First-principles data

Crystal  Symmetry  System  Theory  Remark  Result  measured
CuPt-ordered AlGaAs₂  -  uniaxially strained by +0.75% along [0001]  PBEsol  -  lattice parameter a 4.017 angstrom; unit cell dimension c 19.84 angstrom; theoretical density 4.430 g/cm^3; average nearest-neighbour interatomic distance 2.464 angstrom; shortest center-to-vertex distance in the As coordination polyhedron 2.461 angstrom; maximum first-shell bond length around arsenic 2.476 angstrom  -
SnGeSi₄O₁₂  C2, #5  biaxially strained by -2.4% in the (001) plane, cell otherwise fixed  RPBE  -  CBM effective mass 0.78 m₀  -
Al2SSe2  P3m1  at 3 GPa  LAK  -  calculated energy band gap 0.74 eV  -
MgInAlO4  R3m  +2% uniaxial strain along [1-100]  SevenNet-0 (machine-learned potential)  -  average volume per atom 11.6 Å3/atom  -
Ga₃InP₄  P-4m2, #115  -  GW (G0W0 from PBE)  -  calculated energy band gap 1.99 eV  -
AgW₆  Fmmm, #69  -  PBE  -  E_form 0.19 eV atom⁻¹  -
Hf3TiS8  -  sheet, -1% biaxial strain in its plane  HSE06+D3(BJ)  -  calculated direct band gap 1.332 eV  -
W3ReS8  Pmm2  -  PBE+D3(BJ)  -  average volume per atom 17.3 Å3/atom  -
TiZrSr₂O₆  P4/mmm, #123  -  AM05  -  E_form -3.29 eV atom⁻¹  -
Ga₂LiNaSe₄  C222₁, #20  uniaxial ε_[010] = +1.5%, ε_⊥ = 0  r2SCAN+D3(BJ)-ATM  -  calculated energy band gap 2.39 eV  -
L12 Ni3Fe  Pm-3m  -4.5% biaxial strain in the (001) plane  LDA  -  magnetic moment per atom 1.16 μB/atom  unstrained Ni3Fe (Cu3Au type, Pm-3m): saturation moment per atom = 1.2 μB (ordered, approximate)
Fe₂HoBaO₅  Pmma, #51  -  PBE+U  4f levels left out  calculated k-mesh bandgap (can be wider than the actual bandgap, values under 0.1 eV given as 0) 1.53 eV  -